P$_4$O$_7$S in P$\bar{1}$ was studied in r2SCAN+rVV10, where its effective electron mass at 12° to the c direction equals 0.95 m0, its CB effective mass m$_e$* at 11° from the a* direction equals 2.2 m0 and its electron effective mass at 9° from the b axis equals 5.2 m0.